DFT results

Task: estimate the r2SCAN on r2SCAN+rVV10 geometries result for the reaction Si-Si + NH3 → Si-NH2 + H-Si of one molecule with one Si-Si bond in amorphous Si$_{44}$O$_{66}$ (SiOₓ, x = 1.5) (at one 2.36 Å bond picked for a low product, with the attacked Si bonded to 2 O and 2 Si, and the leaving Si to 2 O and 2 Si at angles of 97°, 115° and 117° to the bond) (remark: the same calculation in r2SCAN+rVV10 missed its lab check on reaction energies; the glass is a bond-switching model).
Answer: overall reaction energy from the free gas molecule and guest-free glass to the product (negative if downhill) -1.42 eV

Task: estimate the rev-vdW-DF2 result for decomposition of adsorbed Ru(PF$_3$)$_5$ to adsorbed Ru(PF$_3$)$_4$ and adsorbed PF$_3$ on Ru(0001) with 3.8 preadsorbed N atoms per nm² (periodic surface cell of 1.59 square nanometres) (remark: this method puts whole depositions too far uphill; an adsorbed state may be short-lived).
Answer: reaction energy with each species adsorbed separately -2.09 eV

Q: What does r2SCAN+rVV10//rev-vdW-DF2 give for HCHO_ad → HCO_ad + H_ad on RhSi(011) (MnP-type, Si-terminated, axes b < a < c) (remark: not checked against measurements)?
A: The reaction energy with each species adsorbed separately is 0.44 eV.

Task: estimate the r2SCAN+rVV10//rev-vdW-DF2 result for the reaction CH3N* → CH2N* + H* on Si-terminated hexagonal MoSi2(10-11) (remark: not checked against measurements).
Answer: reaction energy with each species adsorbed separately 0.13 eV

Q: What does rev-vdW-DF2 give for the dissociation of adsorbed SiH$_3$Br into adsorbed SiH$_3$ and Br on Mo(110) (remark: not checked against measurements)?
A: The reaction energy with each species adsorbed separately is -1.20 eV.

Q: What does optB88-vdW//rev-vdW-DF2 give for SiClCH3* → SiCH3* + Cl* on the Si-terminated TaSi2(10-12) surface (remark: not checked against measurements)?
A: The reaction energy with each species adsorbed separately is -0.56 eV.

Task: estimate the RPBE//rev-vdW-DF2 result for the dissociation of adsorbed COOH into adsorbed COH and O on Cu(111) (remark: not checked against measurements).
Answer: reaction energy with each species adsorbed separately 1.56 eV

Task: estimate the r2SCAN+rVV10//rev-vdW-DF2 result for the decomposition of the AlH adsorbate to Al and H adatoms on tungsten (110) (remark: this method puts whole depositions too far uphill).
Answer: reaction energy with each species adsorbed separately -0.43 eV

Q: What does PBE0-D3(BJ) on r2SCAN+rVV10 geometries give for the reaction Zr-O + HCl → Zr-Cl + H-O of one molecule with one Zr-O bond in non-crystalline ZrO$_2$ (typical-bond average, N = 3) (remark: the same calculation in r2SCAN+rVV10 missed its lab check on reaction energies; a learned potential made the glass; the search is unsure in glasses with a metal; many such bonds gave no path; at some sites the attacked bond doesn't fully break; at some sites it includes a lasting rearrangement of the glass)?
A: The overall reaction energy from the free gas molecule and guest-free glass to the product (negative if downhill) is 0.86 eV.

Q: What does RPBE//rev-vdW-DF2 give for the surface reaction Al(N(CH$_3$)$_2$)2(ads) + Ta(CH$_3$)$_3$Cl$_2$(ads) → Al(N(CH$_3$)$_2$)2Cl(ads) + Ta(CH$_3$)$_3$Cl(ads) on Al-terminated Al$_3$Ta(110) (remark: this method puts whole depositions too far uphill; an adsorbed state has a lower form, perhaps behind a barrier)?
A: The reaction energy with each species adsorbed separately is -1.47 eV.

Task: estimate the r2SCAN+rVV10 result for the etch step *RhCl + *Cl → RhCl2(g) (the Rh is an adatom, and takes Cl from the terrace) on Rh(111) with 4.0 Cl per nm² on its terrace (0.99 nm² cell) (remark: not checked against measurements; r2SCAN+rVV10's magnetism here may be an artefact).
Answer: ΔE$_{rxn}$ (to adsorbed products) -0.26 eV and ΔE$_{reaction}$ (product adsorbed, most stable form found) -0.52 eV

Q: What does rev-vdW-DF2 give for SiF2I2* → SiFI2* + F* on the Si-terminated CoSi2(111) surface (remark: not checked against measurements)?
A: The reaction energy with each species adsorbed separately is -0.66 eV.

Task: estimate the optB88-vdW//rev-vdW-DF2 result for the reaction CH3C(O)2CHC(CH3)O* → acac* + O* on Ir(211) (acac: acetylacetonate) (remark: not checked against measurements).
Answer: reaction energy with each species adsorbed separately -1.19 eV

Task: estimate the RPBE//rev-vdW-DF2 result for CHNH$_2$* → NH$_2$* + CH* over the Si-terminated (011) facet of PtSi (b < a < c) (remark: not checked against measurements; the surface itself rearranges).
Answer: reaction energy with each species adsorbed separately -0.05 eV

Task: estimate the r2SCAN+rVV10 result for the reaction Si-CH3 + HF → Si-F + CH4 of one molecule with one Si-CH3 bond in hydrogenated amorphous silicon-carbon alloy (a-SiC:H) with 42 at.% H (model composition Si$_{40}$C$_{44}$H$_{60}$) (single typical site: bond length 1.88 Å, Si under attack with 1 H and 3 C neighbors, departing C with 3 H and 1 Si neighbors at 109°, 111° and 115° to the bond) (remark: this method missed its lab check on reaction energies; the glass is a bond-switching model).
Answer: E$_{products}$ − E$_{reactants}$ (free molecule and empty glass as reactants, byproduct removed to the gas phase) -1.73 eV

Q: What does optB88-vdW//rev-vdW-DF2 give for the reaction TiCpCl3* + H* → TiCpCl2* + HCl* on Si-terminated C49-TiSi2(021) (axes a < c < b) (remark: this method puts whole depositions too far uphill; the surface itself rearranges)?
A: The reaction energy with each species adsorbed separately is -0.26 eV.

Q: What does HSE06-D3(BJ)//r2SCAN+rVV10 give for the reaction SnCl4(g) → SnCl3* + Cl* (dissociative adsorption) at two neighbouring atoms of a step's edge (bare Si and bare Si) on Si(001)-(2×1):H surface with SB steps of the nonrebonded type, bare only at the reaction site (4.73 nm² simulation cell) (remark: not checked against measurements)?
A: The ΔE$_{rxn}$ from the separated reactants to the product, at the most favourable site found is -3.33 eV.

Q: What does optB88-vdW//r2SCAN+rVV10 give for the reaction O-[C4H12NSi]* + Hf(MeCp)2Me2 → O-Hf(MeCp)2Me* + [C4H12NSi]Me (Hf(MeCp)2Me2 = dimethylbis(methylcyclopentadienyl)hafnium) at a full inhibitor layer of bis(dimethylamino)dimethylsilane (bound by SiMe2(NMe2)2 + H* → SiC4H12N* + C2H7N; 2.1 per nm²), less one molecule per cell, on amorphous SiO2 with 4.1 OH per nm² (1.45 nm² cell) (remark: not checked against measurements; one patch of a glass that a learned potential made; the reference layer relaxed to a lower form; the slab has a lower form)?
A: The reaction energy from the separated reactants to the adsorbed products is -0.14 eV and the reaction energy to the fully separated products, referenced to the separated reactants is -0.49 eV.

Q: What does r2SCAN+rVV10 give for the reaction Si-O + H2O → Si-OH + H-O of one molecule with one Si-O bond in carbon-doped oxide (SiCOH) with two CH3 for every three Si (amorphous Si$_{27}$C$_{18}$O$_{45}$H$_{54}$ model) (lowest of all such bonds tested) (remark: this method missed its lab check on reaction energies; the glass is a bond-switching model)?
A: The overall reaction energy from the free gas molecule and guest-free glass to the product (negative if downhill) is -0.49 eV.

Q: What does optB88-vdW//r2SCAN+rVV10 give for the reaction PH3 → PH2* + H* on Si$_{0.5}$Ge$_{0.5}$(100)-p(2×2) (bare surface, buckled dimers) (1.22 nm² periodic slab model) (remark: not checked against measurements; one random arrangement of the alloy)?
A: The reaction energy from the separated reactants to the adsorbed products is -1.39 eV.

Task: estimate the RPBE//rev-vdW-DF2 result for CH$_3$CH(CH$_3$)O ligand loss from Al(CH$_3$CH(CH$_3$)O)(CH$_3$)$_2$* to give Al(CH$_3$)$_2$* and CH$_3$CH(CH$_3$)O* on aluminum-terminated γ-TiAl(110) (remark: this method puts whole depositions too far uphill).
Answer: reaction energy with each species adsorbed separately 0.41 eV

Task: estimate the HSE06-D3(BJ)//r2SCAN+rVV10 result for the reaction O-H* + Hf(NMe2)4 → O-Hf(NMe2)3* + HNMe2 (Hf(NMe2)4 = tetrakis(dimethylamido)hafnium) at a full inhibitor layer of bis(dimethylamino)dimethylsilane (bound by SiMe2(NMe2)2 + H* → SiC4H12N* + C2H7N; 2.0 per nm²), less one molecule per cell, on amorphous TiO$_2$ film surface with an areal OH density of 4.1/nm² (1.46 nm² periodic slab model) (remark: not checked against measurements; one patch of a glass that a learned potential made).
Answer: reaction energy from the separated reactants to the adsorbed products -2.09 eV and reaction energy to the fully separated products, referenced to the separated reactants -1.57 eV

Task: estimate the optB88-vdW//rev-vdW-DF2 result for the reaction Zn(C2H5)(dmap)* → Zn(dmap)* + C2H5* on Ni(111) (dmap: 1-dimethylamino-2-propoxide) (remark: this method puts whole depositions too far uphill).
Answer: reaction energy with each species adsorbed separately -0.11 eV

Q: What does r2SCAN+rVV10//rev-vdW-DF2 give for the reaction Al(N(CH3)2)Br2* → AlBr2* + N(CH3)2* on Al/Sc-terminated Al3Sc(111) (remark: this method puts whole depositions too far uphill)?
A: The reaction energy with each species adsorbed separately is 0.34 eV.

Q: What does ωB97M-V//r2SCAN+rVV10 give for the reaction N-H* + SiMe(NMe2)3 → N-SiMe(NMe2)2* + HNMe2 (SiMe(NMe2)3 = tris(dimethylamino)(methyl)silane) on amorphous Si$_3$N$_4$ surface with 4.3 NH$_2$ nm⁻² and 4.3 NH nm⁻² (1.16 nm² periodic slab model) (remark: not checked against measurements; its edge-sharing tetrahedra may be unusually reactive; one patch of a glass that a learned potential made; the slab has a lower form)?
A: The reaction energy from the separated reactants to the adsorbed products is -1.15 eV, the reaction energy to the fully separated products, referenced to the separated reactants is -0.64 eV and the desorption energy E$_{des}$ of the gas-phase product is 0.50 eV.

Task: estimate the RPBE//r2SCAN+rVV10 result for the reaction OH* + BuSH → SBu* + H2O (BuSH = butanethiol) on TiN(111) capped by 1 ML O in the next-layer N positions, with one in three O bearing H (0.93 nm² periodic slab model) (remark: not checked against measurements).
Answer: reaction energy to the fully separated products, referenced to the separated reactants 0.94 eV

Q: What does optB88-vdW//rev-vdW-DF2 give for the bond-breaking step that turns adsorbed CH$_3$CH(CH$_3$)NCHCHNC(CH$_3$)CH$_3$ into adsorbed CH$_3$CH(CH$_3$)NCHCHNC(CH$_2$)CH$_3$ plus hydrogen adatom on Al/Ni-terminated NiAl(110) (remark: not checked against measurements)?
A: The reaction energy with each species adsorbed separately is 0.34 eV.